Computed values

Task: estimate the HSE06+D3 result for GaZn<sub>2</sub>CuTe<sub>4</sub> (I-4).
Answer: bulk modulus calculated with the HSE06 hybrid functional 58 GPa, shear modulus calculated with the HSE06 hybrid functional 26 GPa, E (HSE06) 69 GPa, average acoustic velocity 2.343 km/s and smallest directional shear modulus 16.6 GPa